DFT results

low-density a-InGaZnO4 model with ρ = 5.53 g·cm⁻³, O atom (bonded to 1 In and 2 Ga; 3.98 Å from the defect) at an O vacancy (charge +2; the missing O was bonded to 2 In and 1 Ga; nearest metals In at 2.2 Å, Ga at 2.3 Å, In at 2.4 Å, In at 3.3 Å and Ga at 3.6 Å)
functional: r2SCAN
remark: such values missed their lab check; a learned potential made the glass
NQCC C_Q for ¹⁷O: -4.61 MHz
asymmetry parameter η of the electric field gradient tensor: 0.76